First-principles data

HSE06 predicts that a N–Sn defect pair (N_i–Sn_Hf) in monoclinic HfO2 (spin-1/2 center with charge 0 and roughly C1 symmetry) has a total net spin on hafnium atoms of 0.03 electrons, a total net spin on nitrogen atoms of 0.54 electrons, a total net spin on oxygen atoms of 0.44 electrons and a total net spin on tin atoms of 0.00 electrons.

DD-PBE0 on HSE06 geometries gives a vacancy–La defect pair (Vac_O–La_Hf) in hafnon (HfSiO4) (-2 charge state, S = 1/2, symmetry close to Cs) a total net spin on hafnium atoms of 0.42 electrons, a total net spin on lanthanum atoms of 0.16 electrons, a total net spin on oxygen atoms of 0.25 electrons and a total net spin on silicon atoms of 0.16 electrons.

PBEsol on HSE06 geometries predicts that a Rh dopant on a Hf site in HfZrO4 [Pc] (polar orthorhombic phase, alternating Hf/Zr (001) layers, charge state 0, S = 1/2, approximately C1 symmetry) has a total net spin on hafnium atoms of 0.00 electrons, a total net spin on oxygen atoms of 0.37 electrons, a total net spin on rhodium atoms of 0.61 electrons and a total net spin on zirconium atoms of 0.02 electrons.